Simulation summary

a-In-Ga-O (cation ratio In:Ga = 1:1), O atom (bonded to 2 In and 1 Ga; 3.29 Å from the defect) at an O vacancy (charge 0; the missing O was bonded to 3 In and 1 Ga; nearest metals Ga at 1.6 Å, In at 2.1 Å, In at 2.6 Å, In at 2.6 Å and Ga at 3.6 Å)
functional: r²SCAN
remark: such values missed their lab check; a learned potential made the glass
¹⁷O quadrupolar coupling constant C_Q: 1.81 MHz
quadrupolar asymmetry parameter ηQ: 0.46

polar orthorhombic hafnium(IV) oxide in Pca21, nearest-neighbor Al_Hf–F_O pair, charge -1, spin 1/2, on the O site with 3 Hf at a mean 2.10 Å, about C1 symmetry, nucleus: Hf with 7 O at 2.06 to 2.27 Å, 3.46 Å from the atom with the most spin
functional: r2SCAN on HSE06 geometries
remark: hardly checked against measurements for such a metal; this charge is never the stable one; the electron may be partly the host's own; the orbital term is left out, and may be large; the isotropic part lacks core polarization
isotropic hyperfine coupling constant of ¹⁷⁷Hf: -14.0 MHz
axial part (A∥ − A_iso)/2 of the ¹⁷⁷Hf hyperfine tensor: 1.54 MHz

α-aluminum(III) oxide, nearest-neighbor Hf_Al–V_Al pair, charge -3, spin 1/2, about C1 symmetry, nucleus: Al with 6 O at 1.83 to 1.99 Å, 2.92 Å from the atom with the most spin
functional: DD-PBE0 on HSE06 geometries
remark: the isotropic part lacks core polarization
a_iso(²⁷Al): 16.8 MHz
²⁷Al anisotropic hyperfine constant b (A∥ = a + 2b): 0.54 MHz

β-Ga2O3 in C2/m, S on O's site next to a vacancy of Ga, on the Ga site with 4 O neighbours at a mean 1.84 Å and the O site with 3 Ga neighbours at a mean 1.87 Å, net spin 1 μB at charge 0 and 0 μB at charge -1
functional: r2SCAN + one-dimensional multiphonon theory with HSE06 coupling
remark: the same atoms are lower as another defect; the host also self-traps holes; other routes probably dominate; such values missed their lab check badly, and real capture can be far faster
direct NMP hole capture cross section, 300 K, charge state -1: 1.4e-17 cm²

uncovered (111) face of palladium, O atom (in O2; bonded to O, and to 2 Pd of the surface) of reacted O3 (split into O2 (on Pd) and O (on Pd)), surface coverage 0.95 nm⁻²
functional: RPBE ΔSCF on r2SCAN+rVV10 geometries
remark: other products may be lower
O 1s binding energy (referenced to the Fermi level, calibrated to one measured line): 531.18 eV

gas-phase protolysis MoCp2Cl2 + HCOOH → Mo(HCOO)Cp2Cl + HCl
functional: r2SCAN-D4//ωB97X-D3(BJ)
remark: the same calculation in ωB97M-V missed its lab check on activation energies; spin-contaminated
activation enthalpy at 298 K relative to the separated reactants on the singlet surface: 67.6 kJ/mol

decomposition of adsorbed Ru(acac)3 to adsorbed Ru(acac)2 and adsorbed acetylacetonate on the ruthenium (0001) surface precovered with 12.6 silicon atoms per square nanometer, 1.59 nm² cell, acac: acetylacetonate
functional: harmonic transition-state theory on rev-vdW-DF2
remark: this method missed its lab check on clean surfaces' barriers; the layer has a lower arrangement that the search missed; the search may have missed a lower arrangement of the layer; the path may rise further; only an estimate, as no saddle converged; may be too fast, as any rise to the separated fragments isn't counted
log10 of the reactive sticking coefficient at 300 °C: -5.6

Ir in Fm-3m, randomly placed S atoms on Ir sites, 5.8 per 100 lattice sites
functional: GGA-PBEsol
remark: not fully relaxed
d_min(S–S): 2.92 Å
smallest separation between any sulfur atom and its nearest iridium neighbour: 2.26 Å
d_min(Ir–Ir): 2.63 Å

amorphous 1:3:2 indium-gallium-zinc oxide, Ga atom (with a share of the trapped electrons; neighbours O at 1.92, 1.93 and 1.94 Å; nearest metal Zn at 2.56 Å; 1.55 Å from the defect) at an O vacancy (charge 0; the missing O was bonded to 2 Ga and 2 Zn; nearest metals Zn at 1.5 Å, Ga at 1.5 Å, Zn at 2.3 Å, Ga at 2.3 Å and Ga at 3.5 Å)
functional: HSE06 ΔSCF on r2SCAN geometries
remark: not checked against measurements; a learned potential made the glass
XPS chemical shift ΔEb of the Ga 2p level relative to its mean in the defect-free film: -0.60 eV

CaF2 (bulk) in Fm-3m, etch reaction CaF2(s) + 2 pyridine(g) → CaF2(py)2(g) (py = pyridine)
functional: RPBE//r2SCAN+rVV10
remark: only r2SCAN+rVV10 has a lab check's verdict
overall energy of reaction per atom etched: 1.73 eV

α-quartz SiO2(0001) with 9.7 geminal silanols per nm², then OH replaced by Cl at 6.3 per nm², recoil ejection of SiCl2 from the surface, SiCl2 launched as a whole with 27.9 eV along the outward normal, its Si having 2 bonds to surface O and lying 3.86 Å below the outermost atom, 1.44 nm² surface cell, T = 0 K, single trajectory
functional: r2SCAN molecular dynamics
potential energy gained by the system at time 66.77 fs: 15.43 eV
potential energy gained by the system at time 80.27 fs: 15.67 eV

NbN in P-6m2, Ca migration by the vacancy mechanism, on Nb's site, paired with a vacancy of Nb
functional: r²SCAN
remark: this method missed its lab check; a structure wasn't relaxed in its final electronic state
Q at fixed vacancy concentration: 2.35 eV

initially bare Ge(100), with buckled dimers (p(2×2)), after adsorbing 6.3 N per nm², 1.28 nm² cell
functional: RPBE//r2SCAN+rVV10
remark: a rebuilt layer, which a real surface needn't reach; r2SCAN+rVV10 missed its lab check on level shifts
change in vacuum level on surface modification, aligned to the potential in the slab interior: 0.09 eV

a free-standing (011) film of 8 cation layers cut from non-polar orthorhombic (Pbcn) Hf0.5Zr0.5O2, indexed on a 4.9 × 5.7 × 5.2 Å cell, Hf and Zr in alternate planes, with 3 H2O taken up on each face per 38 Å² cell
functional: r2SCAN+rVV10
remark: not checked against measurements; sensitive to the arrangement of H
Δd_7,8/d_bulk (cation layers counted from the higher-vacuum-level face): -0.2 %

the gas-phase dissociative electron attachment e⁻ + TaF4(NCO) → TaF4 + NCO⁻
functional: CCSD(T)//ωB97X-D3(BJ)
remark: not checked against measurements
thermochemical threshold Eth(0 K): 1.01 eV

a-In-Ga-O (cation ratio In:Ga = 1:2), Ga atom (bonded to 4 O; 3.60 Å from the defect) at an O vacancy holding one H (charge +1; as H on metal; the missing O was bonded to 1 In and 2 Ga; nearest metals Ga at 1.7 Å, In at 2.0 Å, Ga at 2.6 Å, Ga at 3.3 Å and In at 3.4 Å)
functional: LAK on r2SCAN geometries
remark: such values missed their lab check; a learned potential made the glass
⁷¹Ga NMR quadrupolar coupling parameter C_Q: -11.1 MHz

tetragonal niobium trialuminide in I4/mmm, D0₂₂ type, tensile loading along [001] superimposed on 2 GPa hydrostatic tension held fixed, remaining stresses relaxed, stress and strain referred to the hydrostatically stretched state
functional: RPBE
true tensile stress at 1% strain: 2.33 GPa
true tensile stress at 2.5% strain: 5.62 GPa
true tensile stress at 5% strain: 10.6 GPa
true tensile stress at 7.5% strain: 14.8 GPa
true tensile stress at 10% strain: 18.4 GPa
true tensile stress at 12.5% strain: 21.2 GPa

EtOH adsorbed on Si(100)-(2×1), with one Br on each dimer atom, coverage 0.85 per nm², intact
functional: r2SCAN+rVV10
remark: not checked against measurements
adsorption energy, defined as E(adsorbate/surface) − E(surface) − E(free adsorbate): -0.31 eV

a-Ga-Zn-O (cation ratio Ga:Zn = 2:1), O atom (bonded to 1 Ga and 2 Zn; 2.98 Å from the defect) at an O vacancy (charge +2; the missing O was bonded to 2 Ga and 1 Zn; nearest metals Ga at 2.3 Å, Zn at 2.3 Å, Ga at 2.4 Å, Ga at 3.1 Å and Ga at 3.4 Å)
functional: LAK on r2SCAN geometries
remark: such values missed their lab check; a learned potential made the glass; the sign means little, as η is near 1
¹⁷O quadrupolar coupling constant C_Q: -3.49 MHz

single hydrogen atom at an oxygen vacancy site in amorphous In-Si-Zn oxide, cation ratio In:Si:Zn = 3:1:2, charge state -1, H bonded to Si (1.49 Å) and In (2.02 Å), closest O 2.43 Å away from H
functional: r²SCAN
remark: a learned potential made the glass; this method's wavenumbers just missed their lab check
highest harmonic wavenumber of H: 2176 cm-1
net Bader charge of H: -0.72 e

wz-GaN:Be,Si with 16.7% Be and 16.7% Si as percentages of all cation sites, fully relaxed, one Ga32Be8Si8N48 SQS, lowest unconstrained polarization switching pathway found for 48 f.u.
functional: HSE06 on r2SCAN+rVV10 geometries
calculated band gap (at the transition state): 3.53 eV

beta-Si3N4 in P63/m, Sc on Si's site, charge 0, spin 1/2, about Cs symmetry, nucleus: N with 3 Si at 1.71 to 1.74 Å, 2.74 Å from the atom with the most spin, mean of 2 alike
functional: r2SCAN on HSE06 geometries
quadrupolar coupling constant CQ for nitrogen-14: -2.17 MHz
integrated spin magnetization in the atom's Voronoi volume: 0.024 electrons

wurtzite-phase ZnO in which selenium occupies 4.17% of the anion positions, no applied stress or strain, modeled with a Zn48O46Se2 cell
functional: HSE06 on r2SCAN+rVV10 geometries
remark: this method missed its lab check
calculated band gap (counting any defect levels): 2.28 eV

rhombohedral BaTiO3 in R3m, Ca on Ba's site
functional: r²SCAN
QTAIM charge of the Ca atom with the defect in the +2 charge state: 1.65 e
QTAIM charge of the Ca atom with the defect in the 0 charge state: 1.65 e

tetragonal strontium titanium trioxide, nearest-neighbor Al_Ti–V_O pair, charge +2, spin 1/2, on the O site with 4 Sr and 2 Ti at a mean 2.49 Å, about C1 symmetry, nucleus: Sr with 11 O at 2.63 to 2.88 Å, 2.78 Å from the atom with the most spin, mean of 2 alike
functional: r2SCAN on HSE06 geometries
remark: some of the distortion may be the host's own
nuclear quadrupole coupling constant of ⁸⁷Sr: 16.5 MHz
integrated spin magnetization in the atom's Voronoi volume: 0.000 electrons

gaseous dichlorosilane (SiH2Cl2), Cl atom (bonded to Si; one of 2 alike), isolated, in vacuum
functional: all-electron r2SCAN ΔSCF on r2SCAN+rVV10 geometries
Cl 2p3/2 XPS chemical shift referenced to the Cl atom bonded to H in the free HCl molecule: -0.92 eV

tetragonal Ta4N5 in I4/m, V_N–F complex, minimum-energy N position, F coordination: 4 Ta + 12 N
functional: r²SCAN
F LVM energy (lowest of 3 modes, fixed host): 27 meV
F LVM energy (middle of 3 modes, fixed host): 28 meV
energy of the highest of the three local vibrational modes of F in a frozen host lattice: 28 meV

(001) surface of SnF4, reaction Sn(Me2amd)2* + F* + H(Me2amd)(g) → Sn(Me2amd)3* + HF(g) (Me2amd = N,N'-dimethylacetamidinate) at a top Sn atom (originally bonded to 6 F), lateral cell area of 1.65 nm²
functional: HSE06-D3(BJ)//r2SCAN+rVV10
remark: not checked against measurements; a state may be metastable
ligand uptake energy (negative = exothermic): 0.27 eV

Ge-doped AlSb (F-43m, 5.4×10²⁰ cm⁻³, 3.12% of Al sites substituted), ordered doping with neutral centers, lattice parameters constrained to undoped r2SCAN+rVV10 values, excluding spin-orbit coupling
functional: LAK on r2SCAN geometries
remark: not checked against measurements; one dopant per cell can't show mixed charge states
host-band free-carrier density normalised to the dopant density: 0.00

reaction Mo(PF3)* → Mo* + PF3* on Mo/Si-terminated tetragonal MoSi2(110)
functional: r2SCAN+rVV10//rev-vdW-DF2
remark: the same calculation in rev-vdW-DF2 missed its lab check; a ligand is bound by another atom than usual; the saddle has no imaginary mode on a rigid slab
intrinsic activation energy of the surface step, from the adsorbed reactant: 0.18 eV

combined attack of HF and H3O⁺ on a GeH2(SiH3)-SiH3 cluster representing SiGe with Ge–Si bond rupture in aqueous medium, 3 further explicit H2O molecules, [etchant] 1 M, preassociated, dissociative path
functional: r2SCAN-D4/SMD//B3LYP-D4
remark: this method missed its lab check
complexation free energy at 25 °C (reactant complex minus separated reactants): 31.0 kJ/mol
Gibbs energy of the first transition state relative to the separated reactants (Ge-Si breaks and 2 H transfers, 25 °C): 178.3 kJ/mol
G(intermediate) − G(separated reactants) at 25 °C (bond cleaved, no new bond in its place): 144.7 kJ/mol
ΔG of the product complex vs. separated reactants (25 °C): 25.7 kJ/mol

c-boron nitride, nearest-neighbor O_N–V_N pair, charge +1, spin 1/2, about Cs symmetry, nucleus: B with 3 N at 1.54 to 1.61 Å and 1 B at 1.93 Å, 1.93 Å from the atom with the most spin
functional: r2SCAN on HSE06 geometries
remark: this charge is never the stable one; in a test radical the isotropic part was over 25% off the all-electron value
¹¹B isotropic HFCC: 103 MHz
¹¹B anisotropic hyperfine constant b (A∥ = a + 2b): 15.5 MHz